silicon nitride cluster Si(NHSiH3)2(NH2)-NH2, first transition state of aqueous Si-N bond cleavage by OH⁻ with N(CH3)4⁺, 3 further explicit waters, etchant at 1 mol/L, its parts already together, associative path; at this point: Si-O forms
functional: ωB97M-V/SMD//B3LYP-D4
bond order (Wiberg) of the Si–N linkage to the departing fragment: 0.74
intrinsic atomic orbital partial charge on the central silicon atom: 1.71 e
net atomic charge of the leaving N from IAO population analysis: -0.99 e
forming-bond Si–O Wiberg index: 0.16

rutile SnO2, clean (110) surface, ordered monolayer of the alcohol C10H5F17O (R-OH → RO* + H*, R = 1H,1H,2H,2H-perfluorodecyl, H* on a surface anion)
functional: r2SCAN+rVV10 on rev-vdW-DF2 geometries
remark: not checked against measurements; sensitive to the slab's thickness; a small difference, which magnifies errors
differential reaction energy per molecule from 1.86 to 2.33 molecules/nm² (negative = favorable): -2.0 eV
differential reaction energy per molecule from 2.33 to 3.11 molecules/nm² (negative = favorable): -2.5 eV

initially bare hexagonal La2O3(0001), after adsorbing 3.3 HF per nm², 1.20 nm² cell
functional: RPBE//r2SCAN+rVV10
remark: a rebuilt layer, which a real surface needn't reach
shift of the vacuum level from the unmodified surface, relative to the potential deep in the slab: -1.15 eV

one Ta atom on free-standing pristine monolayer 1H-MoS2, at 6% biaxial tension, where it lands
functional: r2SCAN+rVV10
spin moment of the whole cell (N↑ − N↓): 1 Bohr magnetons

a-GaZnO (Ga:Zn = 1:5), O atom (bonded to 4 Zn; 2.70 Å from the defect) at interstitial H (charge -1; as H on metal; nearest metals Zn at 1.7 Å, Ga at 1.8 Å, Zn at 2.2 Å, Zn at 3.0 Å and Zn at 3.1 Å)
functional: HSE06 on r2SCAN geometries
remark: such values missed their lab check; a learned potential made the glass; usually not the lowest form at this charge; the sign means little, as η is near 1
nuclear quadrupole coupling constant C_Q of ¹⁷O: -1.77 MHz

B in place of Zn at the 180° domain wall on (21-30) in wurtzite ZnO, an IDB* with a kink every 2½ cells, whose step moves those kinks, charge +1, one defect per 89 Å² of wall
functional: LDA on r2SCAN+rVV10 geometries
remark: not checked against measurements
domain-wall motion barrier without the defect, for the same wall area: 0.524 eV

wurtzite aluminum nitride (P63mc), Sc(Al)–Mg(Al) center, charge 0, spin 1/2, about Cs symmetry, nucleus: N with 2 Al at 1.84 Å, 1 Mg at 1.99 Å and 1 Sc at 2.05 Å, 3.22 Å from the atom with the most spin
functional: DD-PBE0 on HSE06 geometries
isotropic part of the nitrogen-14 hyperfine tensor: 3.02 MHz
¹⁴N anisotropic hyperfine constant b (A∥ = a + 2b): 4.07 MHz
CQ(¹⁴N): -0.60 MHz
atomic spin population (Voronoi partitioning): 0.078 electrons

a-GaZnO (Ga:Zn = 5:1), O atom (bonded to 3 Ga; 3.99 Å from the defect) (the higher in coupling of 2 such) at interstitial H (charge +1; as a hydroxyl; nearest metals Ga at 2.3 Å, Ga at 2.4 Å, Ga at 2.5 Å, Ga at 2.6 Å and Ga at 3.4 Å)
functional: LAK on r2SCAN geometries
remark: such values missed their lab check; a learned potential made the glass; includes a lasting rearrangement of the glass
nuclear quadrupole coupling constant C_Q of ¹⁷O: 5.30 MHz

amorphous InGaZnO_x (In/Ga/Zn molar ratio 1/3/2), O vacancy holding one H (charge 0; as H on metal; the missing O was bonded to 1 In and 2 Ga; nearest metals Ga at 1.8 Å, Ga at 2.0 Å, In at 2.4 Å, Zn at 3.3 Å and In at 3.6 Å)
functional: HSE06 hybrid DFT
remark: not checked against measurements; a learned potential made the glass
energy relative to the average of the two neighboring charge states (positive if this form is never stable): 0.36 eV

adsorbate-free (0001) surface of the α polymorph of Al2O3, band of the Al-N stretch of N bonded to Al and two C (mixed with the motion of the slab's own bonds; symmetric N-C stretch of CH3 bonded to N; one mode per cell) at the reacting site after the step SiMe2(NMe2)2 → SiMe2(NMe2)* + NMe2*, 1.4 nm² cell
functional: r2SCAN+rVV10
remark: such values missed their lab check in r2SCAN+rVV10; other bonds also changed, which the equation doesn't show; the product may have lower forms; less sure, as it couples to atoms that were held
vibrational frequency in the harmonic approximation: 653 1/cm
harmonic wavenumber ν̃ of the deuterated analogue (D instead of H): 619 1/cm

interstitial H near the Al2O3/Si(001) interface, 6.3 Å into the amorphous Al2O3 from interface 1, the upper (001) face of Si against Al2O3, bonded to 1 O at charge +1, bonded to 2 Al at charge -1
functional: r2SCAN meta-GGA
remark: one site in one model; shallow levels aren't counted; includes a wider rearrangement of the stack
defect charge stable across the Si bandgap: 1 e

gas-phase reactant complex of NiCl2 + HN(CH3)2 -> Ni(N(CH3)2)Cl + HCl (protolysis), triplet
functional: ωB97M-V//ωB97X-D3(BJ)
remark: not checked against measurements
H − H(separated reactants) at 298 K: -144.0 kJ mol⁻¹

cubic yttria (Ia-3), vanadium-for-Y substitution, on the Y site with 6 O neighbours at a mean 2.28 Å, net spin 1 μB at charge +1 and 2 μB at charge 0
functional: DD-r2SCAN
remark: the host also self-traps holes; such values missed their lab check
vertical optical emission energy, defect to valence band, charge 0 before capture: 1.68 eV
vertical optical ionization energy, hole to the valence band, initial charge state +1: 4.24 eV

gaseous Ni(CH3CH(CH3)O)(tmeda)Cl, tmeda: tetramethylethylenediamine
functional: PBE0-D3(BJ)//ωB97X-D3(BJ)
ES − ET: 38.8 kJ mol⁻¹

diamond-cubic Ge (Fd-3m), Te on Ge's site, neutral
functional: r2SCAN meta-GGA
remark: sensitive to a small gap between the defect's levels
isotropic on-site force constant of Te: 7.2 eV/Å²

loss of one O atom from adsorbed MoO2I2 to the Mo(110) surface, leaving MoOI2* and O*, at an oxygen precoverage of 10.7 atoms per nm², 1.12 nm² cell
functional: optB88-vdW//rev-vdW-DF2
remark: the same calculation in rev-vdW-DF2 missed its lab check on clean surfaces' barriers; the layer rearranges into a higher form than its reference, and a lower one may exist; it may split as it lands; the layer has a lower arrangement that the search missed; the barrier may be far too high, as the path may not begin at the reactant's lowest pose
reaction barrier measured from the adsorbed reactant: 0.51 eV